Calculated properties

Ni₂Pt₈Zn (C2/m, #12) by DFT (r2SCAN) -> quadrupole coupling size (Zn) 3.56 MHz, highest NQR line (Zn) 0.998 MHz